First-principles data

CuPrS2 (102) surface (P21/c, monoclinic) by the study of adsorption in HSE06+D4 (starting from r2SCAN+rVV10's structures) → adsorption energy of CO by HSE06+D4 -0.47 eV